Calculated properties

Crystal & Symmetry & Method & Result & experimental value \\
\hline
(312) CuCoZr4 surface & I422 & r2SCAN & specific surface energy 1.80 J/m^2 & - \\
Cd3Au & P6_3cm & r2SCAN+rVV10 & volumetric mass density 10.88 g/cm3; formation energy with respect to competing phases -22 meV per atom; cohesive energy per atom 2.11 eV/atom; DOS(EF) 0.20 per eV per atom & density 10.88 g/cm³ (Cu3P type, X-ray density, X-ray diffraction) \\